Computed values

According to CAM-B3LYP, a neutral F vacancy (site 2 of 3) in Li2MoOF5 [Cm] (27-atom cell) has a calculated energy gap between occupied and unoccupied states of 5.310 eV and a total magnetic moment per cell of 4 μ_B. At the LC-ωPBE level, vanadium substituting for tungsten in WN2 [Fd-3m] (with 25% vanadium) shows a calculated energy gap between occupied and unoccupied states of 0.000 eV. At the rVV10 level, W4Sn2TeS7Se4 [P1] (middle pair) (remark: doubtful: the cells may differ in a second way, such as a distortion that only some of them made, so their differences needn't come from the stated change) shows a calculated energy gap between occupied and unoccupied states of 0.000 eV. At the CAM-B3LYP level, vanadium substituting for molybdenum in ZnMoO4 [P2_1/c] (1 of 4 replaced) shows a calculated energy gap between occupied and unoccupied states of 5.498 eV, a total magnetic moment per cell of 1 μ_B and a largest local spin magnetic moment μ_spin of 0.786 μ_B. According to GFN1-xTB (tight binding), Al_Pt (site 3 of 5) in Pt5S4Se5Te [P3m1] (1 of 15 replaced) has a calculated energy gap between occupied and unoccupied states of 0.000 eV. At the r²SCAN+rVV10 level, neutral Mo_i in WMo3S6Te2 [P-6m2] (supercell size: 36 atoms) (remark: doubtful: the moment doesn't fit the electron count, so bands are partly filled on this k-mesh) shows a calculated energy gap between occupied and unoccupied states of 0.000 eV. At the DFT (PBEsol) level, Mo_Sc (13-fold site) in Sc3ZnN [Imma] (with 4.17% molybdenum) shows a calculated energy gap between occupied and unoccupied states of 0.000 eV. According to N12-SX, a neutral Pb-on-Bi antisite (site 2 of 3) in PbBi3Fe3TiO12 [P1] (40-atom cell) (remark: not the ground state) has a calculated energy gap between occupied and unoccupied states of 1.674 eV, a total magnetic moment per cell of 29 μ_B and a largest local spin magnetic moment μ_spin of 4.048 μ_B. At the DFT (r2SCAN) level, neutral Va_Sn in Pb2Sn2SSe3 [R-3m] (supercell size: 32 atoms) shows a calculated energy gap between occupied and unoccupied states of 0.000 eV. According to DFT (PBEsol), P_S (site 5 of 5) in Mg2Pb5S5Se2 [Cm] (1 of 15 replaced) has a calculated energy gap between occupied and unoccupied states of 0.000 eV. According to DD-RSH-CAM, a neutral Li interstitial in Rb2H2SeO2Cl4 [Cmc21] (44-atom cell) has a calculated energy gap between occupied and unoccupied states of 4.025 eV, a total magnetic moment per cell of 1 μ_B and a largest local spin magnetic moment μ_spin of 0.243 μ_B. At the mBEEF level, chalcopyrite CdSnAs2 [I-42d] shows a calculated energy gap between occupied and unoccupied states of 0.000 eV. According to hybrid DFT (HSE06), Au_Si in Ba3SiO5 [I4/mcm] (1 of 4 replaced) has a calculated energy gap between occupied and unoccupied states of 0.575 eV, a total magnetic moment per cell of 1 μ_B and a largest local spin magnetic moment μ_spin of 0.191 μ_B. According to HSEsol, Cs substituting for Ba (7-fold site) in Ba3VO6 [Cmc21] (16.7% Cs) has a calculated energy gap between occupied and unoccupied states of 2.198 eV and a largest local spin magnetic moment μ_spin of 0.894 μ_B. At the DFT (LDA) level, HgCoC4N4Se4 [I-4] shows a calculated energy gap between occupied and unoccupied states of 0.704 eV. According to hybrid DFT (HSE06), NaNpCO5 [Pmn2_1] has a calculated energy gap between occupied and unoccupied states of 3.952 eV and a largest local spin magnetic moment μ_spin of 1.561 μ_B.